We ran r²SCAN+rVV10 on the band of the S-O stretch of O bonded to S (one mode per cell) at the reacting site after the step OH* + MeSO3H → O3SMe* + H2O on hydroxylated m-HfO2(-111) (2.3 terminal OH and 2.3 μ-OH per nm²) (cell area 1.3 nm²) (remark: not checked against measurements; the product may have lower forms) and found that its absolute IR intensity A per cell (E-field perpendicular to the surface) is 30 km/mol.